First-principles data

Crystal & Symmetry & System & Method & Remark & Result \\
\hline
La$_{2}$IrO$_{6}$ & P2$_{1}$2$_{1}$2$_{1}$ & - & DFT (r2SCAN) & - & mean atomic volume 14.8 Å³ per atom \\
MgZn$_{4}$Fe$_{4}$Rh$_{3}$O$_{16}$ & C2/m & - & hybrid DFT (HSE06) & the magnetic order is undecided & max. atomic moment 4.04 μ_B; saturation magnetization 0.04 T; energy of the lowest non-ferromagnetic order relative to the ferromagnetic state -14 meV per magnetic atom \\
ScTaRu$_{2}$(110) & Fm$\bar{3}$m & - & r2SCAN+rVV10 & - & surface formation energy 2.86 J/m^2 \\
D0a TaNi$_{3}$(021) & - & NM calculation & r2SCAN+rVV10 & - & work function φ 4.84 eV \\